DFT results

1. reaction CHCCHCCHO* + O* → CHCCHCCO* + OH* on the Rh(100) surface: rev-vdW-DF2 C-H distance in the transition state (breaking bond) 1.37 Å, H-O distance in the transition state (forming bond) 1.19 Å, magnitude of the transition state's imaginary frequency (rigid slab) 1198 cm-1, net Bader charge on the adsorbate in the transition state -1.14 e, zero-point correction to the forward barrier -0.13 eV